DFT results

- ZrO2 in the tetragonal P42/nmc structure with Y replacing 12.5% of the cations and F replacing 6.25% of the anions, fully relaxed Zr28Y4O60F4 supercell, one special quasi-random structure: r2SCAN+rVV10 (remark: not checked against measurements; the tetragonal cell is distorted, and is tetragonal only on average) mean high-frequency relative permittivity 4.83
- WSi2 (space group I4/mmm), Pt on W's site: RPBE + defect scattering theory (remark: not checked against measurements; only the initial slope, as a whole at.% may add far less) average residual resistivity per at.% over crystal directions, dilute limit 97.4 μΩ cm per at.%
- aqueous [Ga(C3H5NO2S)(H2O)3]⁺ ion, octahedral, singlet, ligand bound by 1 amine N, 1 carboxyl O and 1 thiol S; ligand, in any protonation state: L-cysteinate: B3LYP-D4/C-PCM with no outer waters O–H distance for the bond involving the most positive hydrogen atom 0.973 angstrom, zero-point vibrational energy (ZPVE) 435.3 kJ/mol, Ga coordination number 6
- 3-atom Ta nanocluster on the CH3-capped Si(111) surface, one CH3 per top Si atom, not reacted with the substrate: PBEsol (remark: the same calculation in r2SCAN+rVV10 missed its lab check; may include a change of the surface itself; rests on an intact structure that is metastable against reacting with the surface) energy of the heaped or upright form less the flat-lying form -1.35 eV
- neutral complex [Ni(C6H6O7)(H2O)3] in water, octahedral, triplet, ligand bound by 1 alcohol OH and 2 carboxyl O, protonated at carboxyl O and coordinated alcohol O; ligand, in any protonation state: citrate: B3LYP-D4/C-PCM with no outer waters harmonic wavenumber of the highest-frequency mode 3826 cm-1
- the aqueous conversion of [Pb(SO4)(H2O)3] (pyramidal, with the ion at the apex, singlet, ligand bound by 1 sulfuryl O) to [Pb(SO4)(H2O)4] (square pyramidal, singlet, ligand bound by 1 sulfuryl O), balanced by liquid water; ligand, in any protonation state: sulfate: ωB97M-V/SMD//B3LYP-D4 with 12 explicit outer waters and a learned potential's vibrations (remark: not checked against measurements; unsure by about 10 kJ/mol) Gibbs energy change under standard-state conditions at 25 °C 0.0 kJ/mol
- tellurium-I, Al in an interstitial position (Al_{i}): DD-RSH-CAM (remark: a lower state may be missing; a further charge may be stable; this method missed its lab check) q_min (lowest stable charge state) 0.00 e
- the gas-phase reaction Ge2H6 + HF → GeH2(GeH3)F + H2: transition-state theory on ωB97M(2)//PBE0-D3(BJ) (remark: not checked against measurements; the barrier from the reactants' complex may be much higher) log10 of the reaction frequency per molecule (s⁻¹) in 100 Pa of co-reactant at 200 °C -13.9, log10 of the reaction frequency per molecule (s⁻¹) in 100 Pa of co-reactant at 300 °C -10.8, log10 of the reaction frequency per molecule (s⁻¹) in 100 Pa of co-reactant at 400 °C -8.6
- wurtzite aluminium nitride (space group P6_3mc), B substitutional on Al (BAl), spin state with total moment 1 μB for defect charge +1 and 0 μB for defect charge 0: r2SCAN configuration-coordinate difference ΔQ between the q = +1 and q = 0 equilibrium geometries 2.99 amu^½ Å, largest atomic displacement between the +1 and 0 charge states 0.50 angstrom
- beta-trisilicon tetranitride, B–H defect pair (B_{Si}–H_{i}), charge 0, atom: N with 1 H at 1.01 Å and 2 Si at 1.71 Å, 1.0 Å from the defect: HSE06 ΔSCF on r2SCAN geometries (remark: such values missed their lab check) ΔE_B(N 1s) relative to the same site in the perfect lattice -0.03 eV, N 1s binding energy minus its site-averaged value in the defect-free lattice -0.33 eV
- HfAl intermetallic (space group Cmcm), Hf_Al-V_Al pair: RPBE (remark: the same calculation in r2SCAN missed its lab check on diffusion in compounds) effective defect formation energy in the stoichiometric compound at 300 °C 2.98 eV
- amorphous 10:1:1 indium-gallium-zinc oxide, In atom (neighbours O at 2.08, 2.14, 2.17, 2.21, 2.27 and 2.31 Å; nearest metal In at 3.21 Å; 4.69 Å from the defect) at an O vacancy (charge +1; the missing O was bonded to 4 In; nearest metals In at 2.2 Å, In at 2.2 Å, In at 2.3 Å, In at 2.3 Å and In at 3.4 Å): LAK on r2SCAN geometries (remark: a learned potential made the glass; it may ionize in a larger cell; this form is never the stable one in HSE06) spin-up minus spin-down s-electron count in the atomic PAW sphere 0.005 electrons, l = 1 projected spin population in the atom's PAW augmentation sphere 0.003 electrons, atomic d spin population ρ_d within the PAW radius 0.001 electrons